| crystal | space group | system | measured | functional | remark | formation energy per atom [eV/atom] |
|---|---|---|---|---|---|---|
| InN | F4̄3m, #216 | - | InN (P63mc): formation enthalpy -4.8 kcal/mol (298 K) | PET-OMAD-S (machine-learned potential) | - | -0.01 |
| Sn₃S₂Te₃Se | - | isolated sheet | - | PBE+D3 | doubtful: it includes the strain energy of another functional's geometry | -0.15 |
| AlTaO₄ | C2/c, #15 | - | - | MACE-MPA-0 (machine-learned potential) | doubtful | -3.04 |
| Zr2AsP3S12 | Pm | - | - | GGA-PBE | - | -0.63 |